First-principles data

[PBEsol] MgMnBi2S4Br2 [C2/m] (remark: not the ground state): directional harmonic mean hole mass ⟨1/mh*⟩⁻¹ = 0.720 mₑ, GH = 25.77 GPa, Young's modulus (Voigt–Reuss–Hill average) = 65.05 GPa, max. atomic spin moment ms = 4.233 μB, Poisson's ratio from the Hill-averaged bulk and shear moduli = 0.262, longitudinal sound speed in the polycrystalline material = 3.736 km/s